DFT results

At the r²SCAN on HSE06 geometries level, Os on Ga's site in InGaZnO4 [P2/m] (Ga and Zn ordered in rows, charge +2, spin 1/2, about Cs symmetry, nucleus: In with 6 O at 2.15 to 2.28 Å, 3.72 Å from the atom with the most spin) shows a quadrupole coupling eQVzz/h of ¹¹⁵In of 192 MHz and a net spin on the atom (in its Voronoi cell) of 0.000 electrons. According to DFT-HSE06, interstitial nitrogen in bixbyite indium(III) oxide [Ia-3] (charge 0, spin 1/2, about C1 symmetry, nucleus: In with 6 O at 2.07 to 2.30 Å, 2.99 Å from the atom with the most spin) has a quadrupole coupling eQVzz/h of ¹¹⁵In of 186 MHz, a field-gradient asymmetry η of 0.89, a net spin on the atom (in its Voronoi cell) of -0.001 electrons, a net s spin on the atom (in its PAW sphere) of -0.002 electrons, a net p spin on the atom (in its PAW sphere) of -0.002 electrons and a net d spin on the atom (in its PAW sphere) of 0.001 electrons. At the PBEsol on HSE06 geometries level, indium incorporated on the hafnium sublattice in monoclinic hafnia (charge +1, spin 1, about C1 symmetry, nucleus: In with 7 O at 2.08 to 2.50 Å, part of the defect, 2.21 Å from the atom with the most spin) (remark: a lower, rearranged state exists; the sign means little, as η is near 1) shows a quadrupole coupling eQVzz/h of ¹¹⁵In of 124 MHz.